DFT results

At the TPSSh level, CdZnSeTe in Cc shows a calculated smallest direct gap of 1.645 eV. At the r2SCAN meta-GGA level, In₂AlP₃ in C222₁ shows a calculated smallest direct gap of 1.867 eV. According to optB88-vdW, Na2LiRhCl6 in R3 has a calculated smallest direct gap of 1.988 eV. At the HSE06 hybrid DFT level, Mg₂Cd₂SSe₂Te in Amm2 shows a calculated smallest direct gap of 1.960 eV. At the TM level, rhombohedral perovskite potassium metaniobate (+1.5% strain along the [11̄00] axis, no transverse cell relaxation) shows a calculated smallest direct gap of 3.442 eV. According to GW (G₀W₀@HSE06), KScSe2 in P-3m1 has a calculated smallest direct gap of 3.648 eV. At the PBE0 level, Hg₂SiGePAs₃ in P1 shows a calculated smallest direct gap of 0.967 eV. According to rVV10, Na₂HgO₂ in I4/mmm (-0.5% [100] uniaxial strain) has a calculated smallest direct gap of 1.730 eV. According to r2SCAN meta-GGA, Ga₂S₂Te in I4₁md (+1.5% [100] uniaxial strain) has a calculated smallest direct gap of 2.601 eV. According to r2SCAN+rVV10, Ba₂CdB₂O₆ in C2/m has a calculated smallest direct gap of 4.003 eV. At the r2SCAN meta-GGA level, CaBi2O6 in P-31m (+0.5% biaxial strain in the (0001) plane) shows a calculated smallest direct gap of 1.750 eV. According to HSE06 hybrid DFT, Be₂Zn₂TeSe₃ in Pm (+2% biaxial strain parallel to (100)) has a calculated smallest direct gap of 2.279 eV, an energy relative to the unstrained cell of 7.254 meV/atom and a mean in-plane stress, positive in tension of 2.699 GPa. At the HSE06 hybrid DFT level, GaAl₅PAs₅ in P3m1 (-2.4% biaxial strain parallel to (0001)) shows a calculated smallest direct gap of 2.437 eV. According to GW (G₀W₀@r2SCAN), SrSbS₂Cl in C2/m has a calculated smallest direct gap of 2.658 eV. At the MS2 level, ordered Ge₀.₂₅Si₀.₇₅ in Pmmn shows a calculated smallest direct gap of 1.110 eV. At the r2SCAN meta-GGA level, MgCd2Hg2Te5 in R3m shows a calculated smallest direct gap of 0.440 eV.